First-principles data

crystal  space group  case  functional  remark  result  experimental value
RbAlTe2  I4/mcm  -  PET-MAD-S 1.6 (machine-learned potential)  -  Voigt–Reuss–Hill shear modulus 11.96 GPa; Young's modulus (Voigt–Reuss–Hill average) 29.91 GPa; C11 32.36 GPa; C12 13.40 GPa; C13 8.31 GPa; C33 58.52 GPa  -
Hf2Nb5  R-3m, No. 166  -  WC  -  calculated band-gap energy 0.00 eV  -
V2PdAuS4  P-3m1, No. 164  -  PBEsol  -  mean atomic volume 15.7 Å3/atom  -
SnPbSi2Te6  P312, No. 149  -  r2SCAN+rVV10+SOC  -  E_f -0.19 eV/atom  -
BaCuZn2  R-3m, No. 166  -  HISS+SOC  -  calculated band-gap energy 0.00 eV  -
CsLiTeBrCl5  P1, No. 1  -  PBEsol  -  E_f -1.26 eV/atom  -
Pb3HgTe4  R3m  -  vdW-DF3-opt2  -  hole effective mass mh* harmonically averaged over directions 0.438 mₑ  -
MgSn2  P-62m, No. 189  with the lattice vectors of MgIn2  r2SCAN  doubtful  DOS within ~0.2 eV of EF 0.429 states/eV per atom  -
ordered Sc0.75Al0.25N  Pm-3m, No. 221  -  PET-OMat-S (machine-learned potential)  -  mean atomic volume 10.9 Å3/atom  -
LiCa2PSe  P4/mmm, No. 123  (001)-plane biaxial strain: -1.5%  evGW0@r2SCAN  -  calculated band-gap energy 2.80 eV  -
Sr2PdPtO6  P312, No. 149  -  r2SCAN+D3(BJ)  -  static relative permittivity 10.3  -
Ga3BP4  R3m, No. 160  -  HSE06  -  mean atomic volume 18.2 Å3/atom  -
LaGaAl  P6_3/mmc, No. 194  -  vdW-DF-cx  -  mean atomic volume 24.2 Å3/atom  -
zinc-blende cadmium selenide  -  -  PBEsol  -  lattice thermal conductivity (κxx + κyy + κzz)/3 at room temperature 9.191 W m⁻¹ K⁻¹; Tr(κL)/3 at room temperature with zero isotopic mass variance 9.533 W m⁻¹ K⁻¹  CdSe (P63mc): thermal conductivity 0.063 W/(cm K), or 6.3 W/(m K) (300 K)
TiCu3S4  P-43m, No. 215  -  MACE-MPA-0 (machine-learned potential)  -  polycrystalline longitudinal sound velocity 4.190 km s⁻¹; polycrystalline shear wave velocity 2.491 km s⁻¹; Debye temperature from elastic constants 299.5 K  -
Hf2ZrPd3Zn6  Imm2, No. 44  -  r2SCAN  without LO-TO splitting  highest-frequency Γ mode without LO–TO splitting 218 cm⁻¹  -
Nb4Mo  I4/m, No. 87  -  r2SCAN  -  lowest Γ-point phonon frequency excluding acoustic modes (imaginary reported as negative) 161.8 cm⁻¹  -
Ca2SbBr  R-3m, No. 166  -  PBEsol  doubtful  static relative permittivity 17.0  -
HfNi2P2  P-3m1, No. 164  -  PET-OMAD-S (machine-learned potential)  -  Voigt–Reuss–Hill shear modulus 67.60 GPa; Young's modulus (Voigt–Reuss–Hill average) 179.4 GPa; C11 272.1 GPa; C12 126.7 GPa; C13 118.4 GPa; C33 286.3 GPa  -
B3Al4P3As4  R3m  -  PBEsol  -  bulk modulus B0 94 GPa  -
TiTa5C3  R3, No. 146  -  SevenNet-0 (machine-learned potential)  -  mean atomic volume 13.9 Å3/atom  -
NbV3C4  Pmmm  -  PBEsol  without LO-TO splitting  highest-frequency Γ mode without LO–TO splitting 730 cm⁻¹  -
Sn2Pt2S6TeSe  Cm, No. 8  -  LDA  -  calculated lowest direct bandgap 0.999 eV  -
HfVW2  Cmmm  -  PBEsol  -  mean atomic volume 16.0 Å3/atom  -
HfSeH2  I4mm, No. 107  -  PET-OMat-S (machine-learned potential)  -  mean atomic volume 12.9 Å3/atom  -
SnTe3  P4/mmm, No. 123  -  HSE06  -  mean atomic volume 31.8 Å3/atom  -
VTeCl  C2/m, No. 12  -  rVV10  -  mean atomic volume 22.6 Å3/atom  -
Ga2AlB2N5  Imm2, No. 44  under 6 GPa  r2SCAN+rVV10  without LO-TO splitting  highest-frequency Γ mode without LO–TO splitting 1034 cm⁻¹  -
MoP  P-6m2  +3% biaxial strain in the (11-20) plane  mTASK  -  DOS within ~0.2 eV of EF 0.356 states/eV per atom; Fermi-surface average of vF 6.709 10⁵ m/s  -
FeRuIr6  Cmmm, No. 65  -  mBEEF  not the ground state; doubtful  energy relative to the composition-weighted average of RuIr3 and FeIr3 in their I4/mmm forms 6.653 meV/atom  -
Hf2S2SeTe  P3m1  -  HSE06+D3(BJ)  -  calculated band-gap energy 0.00 eV  -
WTiC2  P-6, No. 174  -  optB86b-vdW  -  DOS within ~0.4 eV of EF 0.630 states/eV per atom  -